Computed values

Formula & Space group & Functional & Remark & E$_{f}$ [eV per atom] & lab value \\
\hline
vanadium monosulfide & F$\bar{4}$3m, #216 & SevenNet-0 (machine-learned potential) & - & -0.5 & VS (B8, P63/mmc): formation enthalpy = -188 kJ/mol (298 K) \\
Nb$_{2}$Pb & I4/mmm, #139 & hybrid DFT (HSE06) & doubtful: it includes the strain energy of another functional's geometry & 0.0 & - \\